{"compound": "ABC-type thermal Ru ALD on Ru(0001) (A = RuCp(CO)2Me, B = O2, C = H2)", "system": "doses: 10 Pa for 2 s then 100 Pa for 10 s then 100 Pa for 10 s, with 5 s purges", "method": "a mean-field microkinetic model on rev-vdW-DF2 (worse than guessing on published processes)", "remark": "this model missed its lab check; the model has no sink for the precursor's carbon, so any that stays limits growth; no growth of Ru, with solid C favoured; that may be false, as this functional puts deposition too far uphill", "net Ru growth per cycle (100 °C) [atoms/nm²]": 0.00, "net Ru growth per cycle (200 °C) [atoms/nm²]": 0.00}